Calculated properties

## amorphous HfO₂ with 6.7 OH per 100 Å² of surface, reaction O-H* + Hf(OtBu)4 → O-Hf(OtBu)3* + tBuOH (Hf(OtBu)4 = tetrakis(tert-butoxo)hafnium) at a full inhibitor layer of acetylacetone (enol) (bound by Hacac + OH* → C5H7O2* + H2O; 3.3 per nm²), surface cell area 1.19 nm²
optB88-vdW//r2SCAN+rVV10 results
remark: not checked against measurements; crowded by its periodic images; from a constrained structure, not a true saddle; one patch of a glass that a learned potential made
activation energy Ea referenced to the adsorbed state: 4.47 eV

## amorphous WO3 with 4.1 OH per nm² (a model of tungsten's native oxide), reaction O-H* + MoCp2H2 → O-MoH(C5H5)2* + H2 (MoCp2H2 = bis(cyclopentadienyl)dihydridomolybdenum), 1.46 nm² cell
optB88-vdW//r2SCAN+rVV10 results
remark: r2SCAN+rVV10 missed its lab check on barriers; from a constrained structure, not a true saddle; its electronic state is in doubt; one patch of a glass that a learned potential made
activation energy Ea referenced to the adsorbed state: 2.44 eV
ETS − E(separated reactants): 0.95 eV

## α-cristobalite SiO2(101) with 4.9 single silanols per nm², etch step (*O)3SiH + HCl(g) → (*O)3SiCl + H2(g) (HCl replacing H), 1.63 nm² cell
RPBE//r2SCAN+rVV10 results
remark: r2SCAN+rVV10 missed its lab check on barriers
forward barrier from the adsorbed state: 1.92 eV
relative TS energy (separated reactants = 0): 1.75 eV
Ea,rev (from adsorbed products): 2.39 eV

## pristine (100) surface of TiN, reaction thiophene → C4H3S* + H* (by C-H scission, with the H going to the surface's N), surface cell area 1.16 nm²
r2SCAN+rVV10 results
remark: this method missed its lab check on barriers; its electronic state is in doubt
activation energy Ea referenced to the adsorbed state: 1.68 eV
ETS − E(separated reactants): 0.39 eV

## otherwise H-terminated Si(001)-(2×1) with nonrebonded SB steps, reaction SiH2CH3* + H* → SiH2* + CH4(g) (elimination from an adsorbed fragment; the group's CH3 leaves with the other site's H) at two neighbouring atoms of a step's edge (Si-SiH2CH3 and Si-H), 4.73 nm² supercell
r2SCAN+rVV10 results
remark: not checked against measurements
energy barrier: 2.93 eV

## β-Si3N4(0001) with 6.0 OH and 6.0 NH per nm², carrying the product of O-H* + Ru(tmm)(CO)3 → O-Ru(CO)3(tmm·H)*, reaction Ru(CO)3(tmm·H)* + H2 → Ru(CO)2(tmm·H)(H2)* + CO, 1.50 nm² cell
optB88-vdW//r2SCAN+rVV10 results
remark: not checked against measurements; a lower path may exist; the ligand could probably leave far faster unaided; the slab has a lower form
activation energy Ea referenced to the adsorbed state: 1.10 eV
ETS − E(separated reactants): 0.99 eV

## Si₀.₇₅Ge₀.₂₅(001)-(2×1) with H background coverage around the reaction site, fully strained to Si (−1.0%), reaction SiHCl3(g) → SiHCl2* + Cl* (dissociative adsorption) at the two atoms of one dimer (bare Ge and bare Ge), 2.36 nm² supercell
r2SCAN+rVV10 results
remark: this method missed its lab check on barriers; one random arrangement of the alloy
Ea (relative to the adsorbed state): 0.39 eV
saddle-point energy relative to the separated reactants: -0.01 eV
reverse reaction barrier: 1.68 eV
ΔE‡_overall, largest rise from any state to a subsequent one: 0.39 eV

## bare GaN film surface, (101̄0) orientation, reaction SiMe3(NMe2) → SiMe3* + NMe2* (dissociative adsorption), 0.99 nm² supercell
ωB97M-V//r2SCAN+rVV10 results
remark: r2SCAN+rVV10 missed its lab check on barriers
Ea (relative to the adsorbed state): 0.46 eV
saddle-point energy relative to the separated reactants: -1.38 eV
reverse reaction barrier: 1.02 eV

## Si0.5Ge0.5(100)-(2×1), with one H on each dimer atom, reaction Si-H* + BCl3 → Si-Cl* + BHCl2, 1.22 nm² cell
optB88-vdW//r2SCAN+rVV10 results
remark: r2SCAN+rVV10 missed its lab check on barriers; one random arrangement of the alloy
activation energy Ea referenced to the adsorbed state: 0.55 eV
ETS − E(separated reactants): 0.17 eV

## bare C54-TiSi2(001), reaction butanal → C4H7O* + H* (by C-H scission), 1.57 nm² cell
r2SCAN+rVV10 results
remark: this method missed its lab check on barriers; other bonds change too; the adsorbed molecule has a nearly broken bond; the slab has a lower form
activation energy Ea referenced to the adsorbed state: 0.81 eV

## otherwise H-passivated 4H-SiC(0001̄) surface with bilayer-high steps, reaction H(g) + CH3* → CH2* + H2(g) (abstraction by a radical) at a surface Si atom at a step's edge, neighbouring Si site occupied by H, cell area 2.62 nm²
HSE06-D3(BJ)//r2SCAN+rVV10 results
remark: r2SCAN+rVV10 missed its lab check on barriers; a barrierless path may exist
Ea (relative to the adsorbed state): 0.28 eV
saddle-point energy relative to the separated reactants: 0.25 eV
Ea,rev (from adsorbed products): 0.42 eV
overall energy barrier including desorption (largest rise from any state to a later one): 0.28 eV

## Mo(110) clean surface, reaction SiH4 → SiH3* + H* (dissociative adsorption), 1.12 nm² supercell
rev-vdW-DF2//r2SCAN+rVV10 results
remark: r2SCAN+rVV10 missed its lab check on barriers
Ea (relative to the adsorbed state): 0.00 eV
saddle-point energy relative to the separated reactants: -2.44 eV
reverse reaction barrier: 0.35 eV

## clean InP(110) surface, reaction H2S(g) → SH* + H* (dissociative adsorption; SH goes to the In atom and H to the P atom) at two bonded surface atoms (bare In and bare P), cell area 1.47 nm²
RPBE//r2SCAN+rVV10 results
remark: r2SCAN+rVV10 missed its lab check on barriers
forward barrier from the adsorbed state: 0.78 eV
relative energy of the TS (separated reactants = 0): 0.46 eV
reverse barrier height: 1.06 eV

## (0001) surface of fluorinated α-Al₂O₃, 15.3 F atoms/nm², ligand transfer F* + GeCl4 → Cl* + GeFCl3, which hands Cl to a top Al atom (originally bonded to 3 O and 3 F), 1.37 nm² supercell
rev-vdW-DF2//r2SCAN+rVV10 results
remark: r2SCAN+rVV10 missed its lab check on barriers; a lower path may exist; a surface atom is also pulled from its site
activation energy Ea, referenced to the adsorbed state: 3.27 eV
transition-state energy vs. reactants at infinite separation: 3.01 eV
reverse activation barrier relative to the adsorbed products: 0.96 eV
overall barrier including desorption (largest rise from any state to a later one): 3.27 eV